When a two-dimensional crystal of HfTe2 (ε_biax = +1% in plane) is calculated with PW91, the min. optical phonon freq. at Γ (imag. as negative) is 83.21 cm^-1.
When Mg4ZnSb [R-3m] is calculated with PET-OMAD-S (machine-learned potential), the min. optical phonon freq. at Γ (imag. as negative) is 79.43 cm^-1.
We ran MACE-MPA-0+D3(BJ) (machine-learned potential) on 2H-WSe2 [P63/mmc] and found that its min. optical phonon freq. at Γ (imag. as negative) is 22.46 cm^-1.
When a sheet of NbSe2 (+1.5% uniaxial strain in its plane, at right angles to a shortest lattice vector) is calculated with GFN1-xTB (tight binding), the min. optical phonon freq. at Γ (imag. as negative) is 102.6 cm^-1.